| crystal | symmetry | system | method | result |
|---|---|---|---|---|
| Bi2ZnTiO6 | Cm | - | HSE06+D3 | theoretical least direct gap 3.86 eV; density 7.81 g/cm³; energy above competing phases 44 meV/atom |
| RbUF4 | #11 | - | DFT-r2SCAN | density 6.58 g/cm³; energy above competing phases 19 meV/atom; cohesive energy 5.28 eV/atom |
| NaSbS2 | #7 | gap: HSE06, wavelength: 589, thickness: 500 | r²SCAN with independent particles and HSE06's gap | electronic permittivity by independent particles 8.33 |
| Lu2Hf5O13 | #1 | - | r²SCANh | theoretical band gap 5.70 eV |
| LiRhPtAs | #129 | - | DFT-r2SCAN | formation energy -0.45 eV per atom |
| La2BiAs | #166 | - | DFT-r2SCAN | theoretical band gap 0.00 eV |
| TbTaO4 | P2/c | - | DFT-PBE | bulk modulus 143 GPa |
| TaCo3BeB | P6/mmm | - | DFT-r2SCAN | density 10.36 g/cm³; energy above competing phases 136 meV/atom; cohesive energy 5.58 eV/atom; states at Fermi level 0.52 per eV per atom |
| K3BiBr3Cl3 | #7 | - | DFT-HSE06 | theoretical least direct gap 4.83 eV |
| Ni9Cu3Ga4 | #221 | - | DFT-r2SCAN | net magnetic moment 0.00 μB per atom |
| CaIBr | #74 | - | r²SCAN+rVV10 | density 3.60 g/cm³; cohesive energy 3.74 eV/atom |
| LiFeF4 | #113 | - | PBE+U | volume 11.4 Å³ per atom |